Task: estimate the r2SCAN+rVV10 result for tetragonal Mo3B2(100) on an orthorhombic MgB7(010) substrate (remark: this method failed a lab check: work of separation).
Answer: work of separation 3.45 J/m²

Q: What does r2SCAN+rVV10 give for cubic TiN(100) on a CrB-type NiB(010) substrate?
A: The work of separation is 2.96 J/m², the shortest distance across is 2.00 Å and the contact potential is -2.35 eV.

Task: estimate the r2SCAN+rVV10 result for Fd-3m SrPd2(100) on Pnma CaZrO3(010), fit 2 (remark: this method failed a lab check: work of separation).
Answer: work of separation 1.44 J/m²

Task: estimate the r2SCAN+rVV10 result for orthorhombic BaGeO3(001) on a tetragonal SnO2(101) substrate.
Answer: work of separation 1.49 J/m², shortest distance across 2.11 Å and interface dipole -2.78 eV

Q: What does r2SCAN+rVV10 give for cubic YH2(111) on a fcc Cu(111) substrate?
A: The work of separation is 2.10 J/m², the shortest distance across is 1.80 Å and the contact potential is -2.06 eV.

Task: estimate the r2SCAN+rVV10 result for fcc Pt(110) on a scheelite CaWO4(101) substrate, fit 4 (remark: this method failed a lab check: work of separation).
Answer: work of separation 0.895 J/m²

Task: estimate the r2SCAN+rVV10 result for cubic Ir(111) on a hexagonal LaCu2(0001) substrate.
Answer: work of separation 3.86 J/m², shortest distance across 2.45 Å and contact potential 1.22 eV

Q: What does r2SCAN+rVV10 give for cubic BaF2(111) on an orthorhombic YCuS2(001) substrate, fit 2?
A: The work of separation is 0.325 J/m², the shortest distance across is 2.05 Å and the interface dipole is -0.568 eV.

Task: estimate the r2SCAN+rVV10 result for fcc Pt(111) on a hexagonal WS2(0001) substrate (remark: this method failed a lab check: work of separation).
Answer: work of separation 0.904 J/m²

Q: What does r2SCAN+rVV10 give for cubic MgS(100) on an olivine-type Ca2GeO4(100) substrate?
A: The work of separation is 0.606 J/m², the shortest distance across is 2.11 Å and the interface dipole is 2.20 eV.

Task: estimate the r2SCAN+rVV10 result for cubic ZnS(100) on a hexagonal ZnO(11-20) substrate.
Answer: work of separation 1.41 J/m², shortest distance across 1.92 Å and interface dipole -0.416 eV

Task: estimate the r2SCAN+rVV10 result for CoAl(110) on SrO-terminated SrTiO3(001) (remark: this method failed a lab check: a work of adhesion's change between two substrates).
Answer: work of separation 0.880 J/m², work of adhesion (at most twice the metal's surface energy) 0.882 J/m² and contact angle 132 degrees

Task: estimate the r2SCAN+rVV10 result for P42/nmc ZrO2(100) on P4/nmm SnO(001).
Answer: work of separation 0.433 J/m², shortest distance across 3.24 Å and interface dipole 0.0669 eV

Task: estimate the r2SCAN+rVV10 result for Fm-3m Au(111) on I41/amd GdVO4(110) (remark: this method failed a lab check: work of separation).
Answer: work of separation 0.531 J/m²

Task: estimate the r2SCAN+rVV10 result for cubic SrO(100) on a SiC(110) [F-43m] substrate.
Answer: work of separation 0.984 J/m², shortest distance across 1.64 Å and interface dipole -2.07 eV

Task: estimate the r2SCAN+rVV10 result for P63mc CdSe(11-20) on Pnna GeAsSe(001).
Answer: work of separation 0.221 J/m², shortest distance across 3.52 Å and interface dipole 0.0457 eV

Task: estimate the r2SCAN+rVV10 result for orthorhombic Ir2Si(001) on a rhombohedral KHoS2(0001) substrate (remark: this method failed a lab check: work of separation).
Answer: work of separation 0.485 J/m²

Task: estimate the r2SCAN+rVV10 result for Fm-3m BaF2(111) on R-3m CdCl2(0001), fit 2.
Answer: work of separation 0.195 J/m², shortest distance across 2.97 Å and interface dipole 0.302 eV

Q: What does r2SCAN+rVV10 give for monoclinic Nb2Se(100) on a hexagonal AlN(10-10) substrate (remark: this method failed a lab check: work of separation)?
A: The work of separation is 1.53 J/m².

Task: estimate the r2SCAN+rVV10 result for Sn(100) on LaPO4(010) (remark: this method failed a lab check: a work of adhesion's change between two substrates).
Answer: work of separation 0.370 J/m², work of adhesion (at most twice the metal's surface energy) 0.374 J/m² and contact angle 112 degrees

Q: What does r2SCAN+rVV10 give for orthorhombic Ni3B(011) on a cubic C(100) substrate, fit 2 (remark: this method failed a lab check: work of separation)?
A: The work of separation is 3.70 J/m².

Q: What does r2SCAN+rVV10 give for monoclinic TaON(100) on a rhombohedral BaSnF6(10-10) substrate?
A: The work of separation is 1.31 J/m², the shortest distance across is 1.93 Å and the interface dipole is 0.535 eV.

Q: What does r2SCAN+rVV10 give for cubic Fe(100) on a rhombohedral B6P(10-11) substrate (remark: this method failed a lab check: work of separation)?
A: The work of separation is 3.63 J/m².

Task: estimate the r2SCAN+rVV10 result for Pm-3m KMgF3(110) on I4mm BaSrTi2O6(100) [perovskite (110)], fit 2.
Answer: work of separation 2.20 J/m², shortest distance across 2.02 Å and interface dipole 0.194 eV

Q: What does r2SCAN+rVV10 give for cubic MgS(100) on an antifluorite Na2Te(111) substrate?
A: The work of separation is 0.268 J/m², the shortest distance across is 2.81 Å and the interface dipole is 0.692 eV.

Q: What does r2SCAN+rVV10 give for P-6m2 NbN(10-10) on F-43m GaN(100) (remark: this method failed a lab check: work of separation)?
A: The work of separation is 1.14 J/m².

Task: estimate the r2SCAN+rVV10 result for orthorhombic Ta3S2(010) on a cubic ZnS(110) substrate (remark: this method failed a lab check: work of separation).
Answer: work of separation 0.234 J/m²

Task: estimate the r2SCAN+rVV10 result for orthorhombic Cu3Ge(001) on a fcc Cu(100) substrate, fit 2.
Answer: work of separation 2.90 J/m², shortest distance across 2.41 Å and contact potential 0.0901 eV

Task: estimate the r2SCAN+rVV10 result for MAX-phase Ti2GaN(0001) on an orthorhombic Ag2SO4(001) substrate (remark: this method failed a lab check: work of separation).
Answer: work of separation 2.84 J/m²

Q: What does r2SCAN+rVV10 give for L12 VRh3(110) on a cubic ZnS(110) substrate (remark: this method failed a lab check: work of separation)?
A: The work of separation is 2.71 J/m².

Q: What does r2SCAN+rVV10 give for Fm-3m Cu(100) on Fm-3m KF(100) (remark: this method failed a lab check: work of separation)?
A: The work of separation is 0.326 J/m².

Task: estimate the r2SCAN+rVV10 result for cubic RbBr(100) on a rhombohedral RbTmO2(0001) substrate.
Answer: work of separation 0.118 J/m², shortest distance across 3.73 Å and interface dipole -0.0716 eV